Calculated properties

* HfTi2Sb in Cmcm, (001) face, 3.9 Å thick: r²SCAN mean NN distance 2.787 angstrom, geometric slab thickness excluding atomic radii 2.988 angstrom, smallest interatomic separation 2.669 angstrom
* TiV2 in I4/mmm, (110) face, 10.7 Å thick: r²SCAN mean NN distance 2.464 angstrom, geometric slab thickness excluding atomic radii 8.589 angstrom, smallest interatomic separation 2.350 angstrom